rhombohedral NiIr2Pd (R-3m) was studied in r2SCAN, where its Ni 3d partial density of states at the Fermi level per eV per Ni atom equals 0.79, its Ir 5d partial density of states at the Fermi level per eV per Ir atom equals 1.18 and its Pd 4d partial density of states at the Fermi level per eV per Pd atom equals 0.81.

Y3ZrFe8 (R3m) was studied in r2SCAN, where its Y 4d partial density of states at the Fermi level per eV per Y atom equals 0.41, its Zr 4d partial density of states at the Fermi level per eV per Zr atom equals 0.36 and its Fe 3d partial density of states at the Fermi level per eV per Fe atom equals 0.49.

Within r2SCAN, hexagonal BaLa2Ga6 (P6/mmm) is found to have a Ba 5d partial density of states at the Fermi level per eV per Ba atom of 0.72, a La 5d partial density of states at the Fermi level per eV per La atom of 1.05, a La 4f partial density of states at the Fermi level per eV per La atom of 0.082, a Ga 4s partial density of states at the Fermi level per eV per Ga atom of 0.012 and a Ga 4p partial density of states at the Fermi level per eV per Ga atom of 0.34.

monoclinic TlPd2F8 (C2/c) was studied in r2SCAN, where its Tl 6s partial density of states at the Fermi level per eV per Tl atom equals 0.084, its Tl 6p partial density of states at the Fermi level per eV per Tl atom equals 0.005, its Pd 4d partial density of states at the Fermi level per eV per Pd atom equals 0.68 and its F 2p partial density of states at the Fermi level per eV per F atom equals 0.072.

tetragonal Nb5Cr4Mn (P4/mmm) was studied in r2SCAN, where its Nb 4d partial density of states at the Fermi level per eV per Nb atom equals 0.46, its Cr 3d partial density of states at the Fermi level per eV per Cr atom equals 0.96 and its Mn 3d partial density of states at the Fermi level per eV per Mn atom equals 0.49.

Within r2SCAN, monoclinic CaLa8Ru4 (C2/m) is found to have a Ca 3d partial density of states at the Fermi level per eV per Ca atom of 0.81, a La 5d partial density of states at the Fermi level per eV per La atom of 0.69, a La 4f partial density of states at the Fermi level per eV per La atom of 0.055 and a Ru 4d partial density of states at the Fermi level per eV per Ru atom of 0.25.

orthorhombic CsNaMnS3 (Cmcm) was studied in r²SCAN+rVV10, where its Mn 3d partial density of states at the Fermi level per eV per Mn atom equals 0.27 and its S 3p partial density of states at the Fermi level per eV per S atom equals 0.36.

orthorhombic Zr2Ga3 (Fdd2) was studied in r2SCAN, where its Zr 4d partial density of states at the Fermi level per eV per Zr atom equals 0.86, its Ga 4s partial density of states at the Fermi level per eV per Ga atom equals 0.012 and its Ga 4p partial density of states at the Fermi level per eV per Ga atom equals 0.16.